[r2SCAN] silver orthoborate (R-3c, #167): electronic permittivity = 5.00, ionic permittivity = 5.72, refractive index = 2.24, birefringence = 0.152, reflectance below the gap = 0.146, electronic polarisability = 13.0 Å³ per formula unit